Computed values

rev-vdW-DF2 predicts that the reaction Me-amd* → CH3NC(CH3)NCH2* + H* on Ru(0001) (Me-amd: N,N'-dimethylacetamidinate) has a C-H distance in the transition state (breaking bond) of 1.50 Å, a magnitude of the transition state's imaginary frequency (rigid slab) of 919 cm-1, a net Bader charge on the adsorbate in the transition state of -0.46 e and a zero-point correction to the forward barrier of -0.16 eV.

B2GP-PLYP-D3(BJ)//ωB97X-D3(BJ) gives Br atom loss from gaseous FeOBr2 to form FeOBr (remark: not checked against measurements; the double hybrid and the other functionals disagree; spin-contaminated) a bond dissociation energy at 0 K of 0.77 eV.

rev-vdW-DF2 predicts that the reaction Mo(acac)3* + H* → Mo(acac)2* + Hacac* on Mo(110) (Hacac: acetylacetone (enol), acac: acetylacetonate) (remark: the saddle is only one stage's, and another may be higher; a much lower path may exist; DFT didn't follow the whole path) has a Mo-O distance in the transition state (breaking bond) of 2.43 Å, a O-H distance in the transition state (forming bond) of 1.30 Å, a magnitude of the transition state's imaginary frequency (rigid slab) of 1286 cm-1, a net Bader charge on the adsorbate in the transition state of -2.39 e and a zero-point correction to the forward barrier of -0.03 eV.

r2SCAN+rVV10//rev-vdW-DF2 predicts that HCOO(ads) on CO-precovered Rh(111) with a CO areal density of 9.9 × 10^14 cm⁻² (1.01 nm² surface supercell) (remark: the same calculation in rev-vdW-DF2 missed its lab check on clean surfaces; the slab's lower magnetic state isn't used) has a formation energy (against H2O(g), CH4(g) and H2(g)) of 1.66 eV and a change in adsorption energy from the clean surface (positive if weaker) of 0.50 eV.